Calculated properties

| formula | space group | functional | max. atomic spin moment ms [μB] |
|---|---|---|---|
| cobalt metasilicate | #51 | DFT-r2SCAN | 2.694 |